Calculated properties

HfF4 in amorphous form, ligand transfer F* + Si(CH3)3(NMe2) → NMe2* + SiF(CH3)3, which hands NMe2 to a top Hf atom (originally bonded to 6 F), surface area of 1.39 nm² per cell
functional: r²SCAN+rVV10
remark: one site of one small amorphous model
product-state length of the new N-Hf bond: 1.98 Å